{"compound": "UCuC2", "space_group": "P4/nmm", "system": "(100) surface, 5.2 Å film", "method": "PBEsol", "vacuum work function [eV]": 3.51}
{"compound": "B2 NpAs", "system": "(110) face, 9.7 Å thick layer", "method": "MS-PBEl", "vacuum work function [eV]": 3.65}
{"compound": "FeZn₂", "space_group": "Cmcm, no. 63", "system": "(001) face, 4.2 Å thick layer", "method": "r2SCAN", "vacuum work function [eV]": 4.52}
{"compound": "CuZnBi", "space_group": "F-43m", "system": "(110) surface, 10.9 Å film", "method": "HSE06", "vacuum work function [eV]": 4.40}
{"compound": "V₃WCr", "space_group": "C2/m, no. 12", "system": "(001) face, 11.7 Å thick layer", "method": "r2SCAN+rVV10", "vacuum work function [eV]": 3.87}
{"compound": "ScPd₆Ga₂", "space_group": "C2/m, no. 12", "system": "(100) face, 7.6 Å thick layer", "method": "PBEsol", "vacuum work function [eV]": 4.84}
{"compound": "Ta₃WRu₂", "space_group": "P4/mmm, no. 123", "system": "(101) face, 6.0 Å thick layer", "method": "GAM", "vacuum work function [eV]": 4.07}
{"compound": "Y₅GeTe₄", "system": "(001)-oriented film, thickness ~9 Å, Sc replacing the outermost Y atoms", "method": "r2SCAN", "vacuum work function [eV]": 3.41}
{"compound": "CaAuZn₃", "space_group": "I4mm, no. 107", "system": "(100) face, 6.1 Å thick layer", "method": "HSE03", "remark": "doubtful", "vacuum work function [eV]": 3.45}
{"compound": "Ag₅Sn", "space_group": "Cmmm, no. 65", "system": "(100) face, 8.4 Å thick layer", "method": "LDA", "vacuum work function [eV]": 4.62}
{"compound": "NbPtSi", "space_group": "Pnma", "system": "(010) surface, 5.7 Å film", "method": "HSE06", "vacuum work function [eV]": 4.56}
{"compound": "Nb2WMo4", "space_group": "Fmm2", "system": "(100) surface, 4.7 Å film", "method": "PBEsol", "vacuum work function [eV]": 4.01}
{"compound": "Zr₄RhGa", "space_group": "I422, no. 97", "system": "(100) face, 16.6 Å thick layer", "method": "PBEsol", "vacuum work function [eV]": 3.45}
{"compound": "La₃Ni₄Ga₂", "space_group": "C2/m, no. 12", "system": "(010) face, 6.3 Å thick layer", "method": "HSE06", "vacuum work function [eV]": 2.83}
{"compound": "Mg₂Y₃Ag", "space_group": "P4/mmm, no. 123", "system": "(110) face, 7.8 Å thick layer", "method": "r2SCAN", "vacuum work function [eV]": 3.55}
{"compound": "VW", "system": "(001) film, about 9 Å thick ({110} on the underlying cubic axes)", "method": "r2SCAN", "vacuum work function [eV]": 4.93}
{"compound": "Nb₂Pd", "space_group": "Fmmm, no. 69", "system": "(100) face, 9.0 Å thick layer", "method": "PBEsol", "vacuum work function [eV]": 3.97}
{"compound": "Zr₂AuGe₂", "space_group": "P4/mbm, no. 127", "system": "(100) face, 6.8 Å thick layer", "method": "LDA", "vacuum work function [eV]": 3.66}
{"compound": "Ca2Pd2Bi", "space_group": "C2/c", "system": "(100) surface, 19.4 Å film", "method": "r2SCAN", "vacuum work function [eV]": 2.85}
{"compound": "Ag₂Cu₂In", "space_group": "R3̄m, no. 166", "system": "(101̄1) face, 7.5 Å thick layer", "method": "r2SCAN", "vacuum work function [eV]": 4.07}
{"compound": "ScPd₂Cu", "space_group": "I4/mmm, no. 139", "system": "(100) face, 8.0 Å thick layer", "method": "LDA", "vacuum work function [eV]": 4.05}
{"compound": "SrMgAg₅", "system": "(100)-oriented film, thickness ~7 Å, Cu replacing the outermost Ag atoms", "method": "PBEsol", "vacuum work function [eV]": 4.01}
{"compound": "Co₅Te₆", "system": "(101̄1)-oriented film, thickness ~11 Å, Se replacing the outermost Te atoms", "method": "PBEsol", "vacuum work function [eV]": 4.75}
{"compound": "MnGaSn", "space_group": "I4/mmm, no. 139", "system": "(001) face, 12.2 Å thick layer", "method": "PBEsol+SOC", "vacuum work function [eV]": 4.70}